First-principles data

Compound & Symmetry & Case & Method & Remark & Result \\
\hline
CaMg$_3$ & Fm-3m & - & MS-B86bl & doubtful: the k-mesh, or the interpolation on it, may be too coarse & density of states within about 0.2 eV of the Fermi level 0.566 states/eV per atom; mean Fermi velocity 6.723 10⁵ m/s \\
RhRuCa$_2$Ge$_2$ & P-4m2 & - & PBEsol+SOC & - & density of states within about 0.2 eV of the Fermi level 0.508 states/eV per atom \\
Al$_2$LiY$_3$ & P4/mmm & lattice fixed to that of Sc$_3$LiAl$_2$ & HSE06 hybrid DFT & - & density of states within about 0.2 eV of the Fermi level 0.351 states/eV per atom \\
Zr$_4$AsN$_2$S & P-6m2 & - & mBEEF & - & density of states within about 0.2 eV of the Fermi level 0.380 states/eV per atom \\